Q: What does r2SCAN+rVV10 give for initially bare α-Al2O3(0001), after adsorbing 7.3 HF per nm² (1.37 nm² cell) (remark: a rebuilt layer, which a real surface needn't reach; from a provisional projection)?
A: The mean ICOHP of the intact back bonds to Al before the modification (surface O bonded to 1 H of the added atoms) is -5.60 eV and the mean ICOHP of the intact back bonds to Al after the modification (surface O bonded to 1 H of the added atoms) is -4.41 eV.

Task: estimate the r2SCAN+rVV10 result for Cl/NiAl(110) with 17.3 Cl atoms nm⁻² adsorbed on the originally clean surface (surface area of 0.92 nm² per cell) (remark: a rebuilt layer, which a real surface needn't reach; from a provisional projection).
Answer: mean ICOHP of the intact back bonds to Al before the modification (surface Ni bonded to 1 Cl of the added atoms) -1.54 eV and mean ICOHP of the intact back bonds to Al after the modification (surface Ni bonded to 1 Cl of the added atoms) -1.65 eV

Task: estimate the r2SCAN+rVV10 result for aluminum (111) surface, bare before adsorption, with 4.8 × 10¹⁴ O atoms/cm² adsorbed (surface area of 0.83 nm² per cell) (remark: from a provisional projection).
Answer: mean ICOHP of the intact back bonds to Al before the modification (surface Al bonded to 1 O of the added atoms) -1.97 eV and mean ICOHP of the intact back bonds to Al after the modification (surface Al bonded to 1 O of the added atoms) -1.77 eV

Q: What does r2SCAN+rVV10 give for initially bare AlN(10-10), after adsorbing 13.0 Cl per nm² (0.93 nm² cell) (remark: a rebuilt layer, which a real surface needn't reach; from a provisional projection)?
A: The mean ICOHP of the intact back bonds to Al before the modification (surface N bonded to 1 Cl of the added atoms) is -6.81 eV and the mean ICOHP of the intact back bonds to Al after the modification (surface N bonded to 1 Cl of the added atoms) is -5.23 eV.

Task: estimate the r2SCAN+rVV10 result for Cl/RuAl(110) with 12.0 Cl atoms nm⁻² adsorbed on the originally clean surface (surface area of 1.00 nm² per cell) (remark: a rebuilt layer, which a real surface needn't reach; from a provisional projection; r2SCAN+rVV10's magnetism here may be an artefact).
Answer: mean ICOHP of the intact back bonds to Al before the modification (surface Ru bonded to 1 Cl of the added atoms) -1.92 eV and mean ICOHP of the intact back bonds to Al after the modification (surface Ru bonded to 1 Cl of the added atoms) -1.78 eV